Simulation summary

At the LAK level, HfZrO4 (hafnium zirconate) in P-4m2 (remark: doubtful: it includes the strain energy of another functional's geometry) shows a formation energy of -3.9 eV per atom. At the rSCAN level, a two-dimensional crystal of WMoTe4 (remark: doubtful: it includes the strain energy of another functional's geometry) shows a formation energy of -0.2 eV per atom. At the GGA-PBEsol level, SnTi2N2O in I4mm shows a formation energy of -1.3 eV per atom. At the PBE+U level, Sr2CoAu2O6 in I4/mmm shows a formation energy of -1.5 eV per atom. According to DFT-LDA, NbSiC2 in P3m1 (remark: doubtful: it includes the strain energy of another functional's geometry) has a formation energy of 0.1 eV per atom. According to GGA-PBE, K4PtPd in R-3m (remark: doubtful: it includes the strain energy of another functional's geometry) has a formation energy of 0.0 eV per atom. At the PET-OMat-S (machine-learned potential) level, MgY2S4 in P-6m2 shows a formation energy of -1.7 eV per atom. According to r2SCAN meta-GGA, a two-dimensional crystal of WMoS4 (remark: doubtful: it includes the strain energy of another functional's geometry) has a formation energy of -0.8 eV per atom. According to GGA-PBE, MgCuO2 in P-6m2 has a formation energy of -1.6 eV per atom. At the MACE-MPA-0 (machine-learned potential) level, CdAg2 in Fd-3m shows a formation energy of 0.0 eV per atom. At the optB88-vdW level, Zn5Sn in R32 (remark: doubtful: it includes the strain energy of another functional's geometry) shows a formation energy of 0.1 eV per atom. According to GGA-PBEsol, BaSrTi2O6 (BST 50/50) in Cm has a formation energy of -3.3 eV per atom. According to AM05, Rb2PbCdI6 in P4/mmm has a formation energy of -1.1 eV per atom. According to PET-OMat-S (machine-learned potential), IrNi3Si4 in Pm has a formation energy of -0.5 eV per atom. According to PET-OMat-S (machine-learned potential), Y3Sc2AlN6 in P3m1 has a formation energy of -1.6 eV per atom. At the r2SCAN meta-GGA level, Zr2NbCN2 in Cm (Cm ordered phase, 44% dissimilar pairs) shows a formation energy of -1.1 eV per atom.